First-principles data

crystal	symmetry	method	atomic volume [Å^3/atom]
GeN4H10F6	P21/c	r2SCAN+rVV10	7.7
Sr2Ni15Zn2	R-3m	r2SCAN	13.1
Au2 Rh1 Sc1	I-4m2, tetragonal	r2SCAN	16.7
F5 O1 Ti1 Tl3	P1, triclinic	r2SCAN	18.3